Computed values

When CuSrTeO6 in P312, No. 149 is calculated with r2SCAN shifted to the HSE06 gap, the long-wavelength refractive index is 2.42, the electronic part of the relative permittivity (εel) is 5.84, the refractive index at 589 nm is 2.93, the static electronic birefringence is 0.504, the Δn(589 nm) is 1.051 and the lowest photon energy with direct absorption coefficient α_dir ≥ 1 μm⁻¹ is 1.75 eV. When C11H13NO2 in C2, No. 5 is calculated with r2SCAN+rVV10 shifted to the HSE06 gap, the long-wavelength refractive index is 1.75, the electronic part of the relative permittivity (εel) is 3.05, the refractive index at 589 nm is 1.79, the static electronic birefringence is 0.241, the Δn(589 nm) is 0.278 and the Abbe number (νd) is 25. When Sn3S2I2 in C2/m, No. 12 is calculated with r2SCAN+rVV10 shifted to the HSE06 gap, the long-wavelength refractive index is 3.05, the electronic part of the relative permittivity (εel) is 9.33, the refractive index at 589 nm is 3.76, the static electronic birefringence is 0.067, the Δn(589 nm) is 0.456 and the lowest photon energy with direct absorption coefficient α_dir ≥ 1 μm⁻¹ is 1.57 eV. We ran r2SCAN shifted to the HSE06 gap on Na3NbO4 in P2/c and found that its long-wavelength refractive index is 1.86, its electronic part of the relative permittivity (εel) is 3.45, its refractive index at 589 nm is 1.90, its static electronic birefringence is 0.043, its Δn(589 nm) is 0.047 and its Abbe number (νd) is 32. When USc3Rb3Se8 in R-3m, No. 166 is calculated with r2SCAN+rVV10 shifted to the HSE06 gap, the long-wavelength refractive index is 2.30, the electronic part of the relative permittivity (εel) is 5.27, the refractive index at 589 nm is 2.57, the static electronic birefringence is 0.242, the Δn(589 nm) is 0.559 and the lowest photon energy with direct absorption coefficient α_dir ≥ 1 μm⁻¹ is 2.13 eV. When Cs2KMnF6 in I4/mmm is calculated with r2SCAN+U shifted to the HSE06 gap, the long-wavelength refractive index is 1.51, the electronic part of the relative permittivity (εel) is 2.28, the refractive index at 589 nm is 1.52, the static electronic birefringence is 0.042, the Δn(589 nm) is 0.045 and the Abbe number (νd) is 71. We ran r2SCAN shifted to the HSE06 gap on In2Ca2O5 in Pnma, No. 62 and found that its long-wavelength refractive index is 1.92, its electronic part of the relative permittivity (εel) is 3.67, its refractive index at 589 nm is 1.97, its static electronic birefringence is 0.022, its Δn(589 nm) is 0.027 and its lowest photon energy with direct absorption coefficient α_dir ≥ 1 μm⁻¹ is 3.46 eV. When C4H8F2O6Pb2S2 in C2/c, No. 15 is calculated with r2SCAN+rVV10 shifted to the HSE06 gap, the long-wavelength refractive index is 1.75, the electronic part of the relative permittivity (εel) is 3.06, the refractive index at 589 nm is 1.77, the static electronic birefringence is 0.012, the Δn(589 nm) is 0.012 and the Abbe number (νd) is 45. We ran r2SCAN+rVV10 shifted to the HSE06 gap on Zr6FeLaCsCl18 in P-31c, No. 163 and found that its long-wavelength refractive index is 2.13, its electronic part of the relative permittivity (εel) is 4.55, its refractive index at 589 nm is 2.32, its static electronic birefringence is 0.001, its Δn(589 nm) is 0.005 and its lowest photon energy with direct absorption coefficient α_dir ≥ 1 μm⁻¹ is 2.53 eV. We ran r2SCAN+rVV10 shifted to the HSE06 gap on Nb2Cs3Cl9 in P63/mmc, No. 194 and found that its long-wavelength refractive index is 2.13, its electronic part of the relative permittivity (εel) is 4.53, its refractive index at 589 nm is 1.79, its static electronic birefringence is 0.646, its Δn(589 nm) is 0.324 and its lowest photon energy with direct absorption coefficient α_dir ≥ 1 μm⁻¹ is 1.33 eV. We ran r2SCAN shifted to the HSE06 gap with spin–orbit coupling on Pb2Cs3I3Br4 in Immm, No. 71 and found that its long-wavelength refractive index is 2.13, its electronic part of the relative permittivity (εel) is 4.55, its refractive index at 589 nm is 2.43, its static electronic birefringence is 0.212, its Δn(589 nm) is 0.478 and its lowest photon energy with direct absorption coefficient α_dir ≥ 1 μm⁻¹ is 1.46 eV. We ran r2SCAN+rVV10 shifted to the HSE06 gap on SnAuYSeS2 in Cmcm, No. 63 and found that its long-wavelength refractive index is 3.23, its electronic part of the relative permittivity (εel) is 10.4, its refractive index at 589 nm is 4.46, its static electronic birefringence is 0.120, its Δn(589 nm) is 0.805 and its lowest photon energy with direct absorption coefficient α_dir ≥ 1 μm⁻¹ is 1.79 eV.